Calculated properties

[ωB97M-V/C-PCM//B3LYP-D4] cleavage of the Ge–Ge bond in the Ge cluster model Ge(OH)F2-GeH3 by aqueous HF2⁻, with 3 extra explicit water molecules and 1 M etchant, via an associative route (remark: this method missed its lab check; B3LYP-D4 and ωB97M-V disagree, so the saddle may be misplaced; ωB97M-V's barriers for Ge and SiGe are far above those from measured etch rates): free energy of activation ΔG_act (25 °C, max. rise from reactants or any prior minimum) = 133.4 kJ/mol, decadic logarithm of the Eyring–Polanyi rate per bond in s⁻¹ at 25 °C with etchant at 1 mol dm⁻³ = -10.6
[LC-ωPBE-D3(BJ)/SMD//B3LYP-D4] aqueous cleavage of the Si-H bond of Si-H at a corner of a ten-atom cage cut from silicon and capped with H, as on a (111) face (a cluster model of silicon) by NH2O⁻, with 3 extra explicit water molecules and 1 M etchant, via an associative route (remark: this method missed its lab check): free energy of activation ΔG_act (25 °C, max. rise from reactants or any prior minimum) = 112.3 kJ/mol, decadic logarithm of the Eyring–Polanyi rate per bond in s⁻¹ at 25 °C with etchant at 1 mol dm⁻³ = -6.9